{"compound": "ordered In0.5Al0.5P", "space_group": "No. 216", "method": "r2SCAN+rVV10", "formation enthalpy [eV atom⁻¹]": -0.51}
{"compound": "Ho2Ni2Cu", "space_group": "No. 71", "method": "r2SCAN meta-GGA", "remark": "4f moments left out", "total magnetic moment per atom [μB/atom]": 0.00}
{"compound": "double perovskite Ba2ScNbO6", "space_group": "No. 225", "method": "HSE06 hybrid DFT", "calculated band gap [eV]": 4.28}
{"compound": "Bi4InTe7", "space_group": "No. 164", "method": "r2SCAN+rVV10", "volume [A^3/atom]": 34.0}